TaNiSi (No. 189) | HSE06 | electronic density of states near the Fermi level (within about 0.2 eV) 0.406 states/eV per atom
Pb6STe5 (P-1), Ga substituting for Pb (next to 1 S and 5 Te), 1 in 12 | LDA | computed ε(lowest unoccupied) − ε(highest occupied) 0.000 eV